W₃Al₂ (space group #127)
functional: r²SCAN+rVV10
average volume per atom: 15.0 Å^3/atom

Cs₃Ag₂Cl₂Br₃ (space group #139)
functional: r2SCAN meta-GGA
average volume per atom: 37.4 Å^3/atom